## hydroxylated monoclinic ZrO2(-111), with 4.5 bridging OH per nm², surface Zr atom (bonded to 6 O, and to S of the adsorbate; 1.8 Å below the adsorbate-free surface's top heavy atom; one of 2 alike) beside reacted H2S (split into SH (on Zr) and H (on O)), coverage 0.75 per nm²
r2SCAN ΔSCF on r2SCAN+rVV10 geometries results
remark: its lab check passed, but had no case like this; other products may be lower; less sure for a transition metal in a compound
Zr 3d5/2 binding energy shift relative to the substrate peak: -0.02 eV
initial-state component of the Zr 3d5/2 binding energy shift with respect to the substrate line: 0.02 eV
final-state contribution to the Zr 3d5/2 core-level shift relative to the substrate peak: -0.04 eV

## OH-terminated α-quartz SiO2(0001) with 9.7 OH nm⁻² as geminal silanols, Zr atom (bonded to 4 Cl, and to 2 O of the surface) of intact adsorbed ZrCl4, adsorbed at an areal density of 0.70/nm²
PBEsol ΔSCF on r2SCAN+rVV10 geometries results
remark: not checked against measurements; less sure for a transition metal in a compound
EB(Zr 3d5/2) − EB(Zr 3d5/2 of Zr bonded to 4 Cl in gas-phase ZrCl4): -1.34 eV